Relaxed structures from a DFT study of F on O's site next to Zr on Y's site in Y2O3 (Ia-3); on the Y site with 6 O at 2.25 to 2.33 Å

They can include metastable forms, forms that only their symmetry keeps from distorting, and reference structures, such as a clean host or a free molecule. Many lattices were held, and may come from another functional. Learned potentials proposed many of the starting structures, and made any amorphous part.

A supercell with the defect (1 F, 95 O, 63 Y and 1 Zr atoms, charge -2), relaxed in r2SCAN:
160
Lattice="0 -10.6089 -10.6089 -10.6089 10.6089 0 10.6089 0 -10.6089" pbc="T T T"
O 6.815 -6.658 -20.164
O 9.578 -9.119 -19.837
O 1.373 -1.044 -19.722
Y 7.646 -5.292 -18.578
Y -2.319 0.011 -18.569
Y 5.309 -2.67 -18.231
Y 0.004 2.656 -18.23
O 9.244 -6.343 -17.402
O 3.942 -4.299 -17.443
O 1.033 -3.849 -17.364
O 1.376 1.043 -17.388
O 6.364 -6.791 -17.286
O -1.047 -1.488 -17.301
O 6.809 -3.934 -16.953
O 3.823 -1.404 -16.999
O -1.487 1.382 -16.956
Y 2.632 -3.027 -15.953
Y 7.957 -7.62 -15.917
Y 5.295 -5.307 -15.908
Y -2.642 -2.309 -15.909
Y 0.033 -0.047 -15.859
Y 5.309 -0.038 -15.936
Y 2.656 2.278 -15.918
Y 0.015 5.293 -15.902
O 1.433 -1.482 -14.972
O 3.805 -6.671 -14.859
O -1.478 -3.926 -14.885
O 9.126 -3.939 -14.87
O -3.816 1.381 -14.867
O 1.404 -4.356 -14.584
O 4.264 -3.805 -14.538
O -4.27 -1.493 -14.54
O 6.371 -1.503 -14.547
O 3.878 0.903 -14.526
O -1.03 3.782 -14.537
O 3.924 -9.563 -14.413
O 6.69 -6.347 -14.416
O -1.397 -1.045 -14.431
O 1.152 1.439 -14.412
Y 5.287 -7.938 -13.603
Y 0.079 -2.671 -13.593
Y -2.333 -5.304 -13.27
Y -2.991 -0.007 -13.259
Y 7.62 0.009 -13.258
Y -2.298 5.306 -13.259
Y 2.954 -5.222 -13.216
Zr 2.5 0.33 -13.035
Y 0 -7.954 -12.923
Y 5.312 -2.651 -12.923
Y -5.31 -2.643 -12.918
Y -0.025 2.647 -12.895
O 3.813 -1.062 -12.188
O 1.407 -6.437 -12.125
O 6.726 -4.256 -12.113
O -3.95 -4.234 -12.109
F 1.459 -3.73 -12.085
O -6.69 -1.029 -12.105
O -1.436 1.082 -12.088
O 1.391 4.243 -12.123
O 4.263 -6.778 -11.981
O -1.156 -3.803 -12.035
O -4.29 1.505 -11.98
O 6.446 1.529 -11.992
O 4.348 3.96 -12.004
O -1.031 6.801 -11.988
O -1.452 -6.653 -11.656
O -3.829 -1.36 -11.651
O 6.754 -1.355 -11.668
O 1.502 -9.253 -11.643
O 3.975 -3.906 -11.607
O 1.368 1.351 -11.59
O -1.5 3.933 -11.649
Y 0.099 -5.185 -10.72
Y 5.208 0.112 -10.693
Y 2.769 2.93 -10.735
Y 2.649 -7.615 -10.611
Y -5.292 -5.262 -10.597
Y -2.637 -2.974 -10.629
Y 2.631 -2.362 -10.642
Y -7.963 -2.301 -10.614
Y -5.315 0.004 -10.61
Y -0.067 0.007 -10.574
Y -2.678 2.316 -10.603
Y 7.984 2.343 -10.605
Y -5.277 5.301 -10.611
Y 0.02 5.283 -10.607
Y -2.659 7.632 -10.618
O -6.81 1.371 -9.557
O 1.494 6.678 -9.594
O -1.501 9.24 -9.575
O -1.531 -1.369 -9.511
O 3.796 1.402 -9.465
O -3.803 3.924 -9.544
O 1.534 -3.906 -9.442
O 4.245 -1.465 -9.268
O 1.035 3.787 -9.255
O 1.046 -6.773 -9.248
O -4.224 -3.788 -9.222
O -6.349 -1.5 -9.24
O -1.098 1.508 -9.212
O -4.242 6.804 -9.232
O -1.341 -4.254 -9.15
O 1.349 -1.041 -9.147
O -3.948 1.039 -9.108
O 6.675 1.073 -9.132
O -6.675 4.257 -9.113
O 3.944 4.254 -9.148
O -1.38 6.348 -9.127
Y 0.003 -2.655 -8.285
Y -5.313 2.653 -8.296
Y 5.309 2.663 -8.287
Y -0.006 7.952 -8.31
Y -7.617 -0.013 -7.953
Y 2.985 -0.007 -7.965
Y -2.996 5.307 -7.951
Y 2.307 5.264 -8.004
Y 2.316 -5.314 -7.941
Y -2.328 0.006 -7.933
Y -0.001 2.648 -7.627
Y -5.313 7.97 -7.641
O -3.92 -1.072 -6.806
O 1.369 1.03 -6.793
O -1.403 4.23 -6.819
O -6.678 6.353 -6.793
O -3.934 9.57 -6.803
O -1.04 -1.494 -6.663
O -6.345 1.483 -6.693
O 4.265 1.501 -6.656
O -4.277 3.81 -6.681
O 1.033 -3.816 -6.645
O 3.81 -1.379 -6.353
O 1.492 3.904 -6.38
O -1.502 1.368 -6.322
O -9.119 3.907 -6.335
O -3.819 6.683 -6.35
Y -2.643 -2.32 -5.301
Y 0 0.004 -5.301
Y 5.302 0.003 -5.304
Y 2.651 2.322 -5.3
Y -2.689 2.985 -5.28
Y -5.299 5.285 -5.285
Y -0.015 5.293 -5.341
Y -7.95 7.611 -5.305
O 1.501 -1.379 -4.259
O -3.849 1.356 -4.258
O -6.814 3.895 -4.263
O 1.047 1.49 -3.928
O -1.061 3.797 -3.937
O -6.35 6.796 -3.927
O -1.369 -1.051 -3.8
O -3.948 4.255 -3.808
O -9.227 6.351 -3.804
Y 0.008 -2.655 -2.994
Y -5.427 2.555 -2.916
Y 2.306 0.005 -2.653
Y -7.595 5.309 -2.65
O -1.355 1.038 -1.493
O -9.57 9.116 -1.38
O -6.806 6.722 -1.043
Y 0 0.004 -0.002
